Calculated properties

β-Ga2O3, complex formed by substitutional beryllium on the gallium site and substitutional titanium on the gallium site, charge 0, at a 4-fold site of Ga and a 6-fold site of Ga, C1 symmetry by r2SCAN => average Be–O bond length over 2 bonds to the defect Be 1.621 angstrom, total magnetic moment (spin contribution) 0 μB